Calculated properties

CsBr₃ (No. 62), (010)-oriented surface, d_slab = 16.4 Å by r²SCAN => electron affinity 3.84 eV
SnSe₂, freestanding sheet by LDA => electron affinity 5.43 eV
ordered PbSe₀.₅Te₀.₅ (No. 31), (100)-oriented surface, d_slab = 6.8 Å by HSE => electron affinity 3.90 eV
TiS₂I₂, freestanding sheet by r2SCAN+D3(BJ) => electron affinity 5.08 eV
α-quartz SiO₂, (0001)-oriented surface, d_slab = 9.1 Å by r2SCAN+rVV10 => electron affinity 4.34 eV; vs measured: SiO2 (amorphous): electron affinity 0.9 eV (300 K, approximate)
Sr5N2S2 (C2/m), (100) surface, 11.3 Å film by r2SCAN+D3(BJ)+SOC => electron affinity 1.93 eV
AmOCl (P4/nmm), (100) surface, 9.9 Å film by HSEsol (remark: doubtful) => electron affinity 3.20 eV
Rb₂MgCl₂Br₂ (No. 139), (100)-oriented surface, d_slab = 12.5 Å by r²SCAN => electron affinity 1.47 eV
SrMg₂As₂ (No. 164), (101̄1)-oriented surface, d_slab = 16.9 Å by r²SCAN => electron affinity 2.13 eV
Mg₂Cd₃STe₄ (No. 44), (100)-oriented surface, d_slab = 4.5 Å by HSE => electron affinity 3.04 eV
CaPtH₄ (No. 71), (100)-oriented surface, d_slab = 7.7 Å by r²SCAN => electron affinity 3.48 eV
MgSO₄ (No. 82), (100)-oriented surface, d_slab = 5.2 Å by HSE => electron affinity 2.12 eV
Rb₂CdF₄ (No. 139), (001)-oriented surface, d_slab = 13.8 Å by sX-LDA => electron affinity 1.73 eV
pyrite-type GeN₂, (001)-oriented surface, d_slab = 11.7 Å by N12 => electron affinity 3.42 eV
BaV2F6 (P-31m), (11-20) surface, 11.0 Å film by HISS (remark: not the ground state) => electron affinity 1.58 eV
Sn₂Te₅ (No. 12), (100)-oriented surface, d_slab = 5.8 Å by HSE => electron affinity 3.41 eV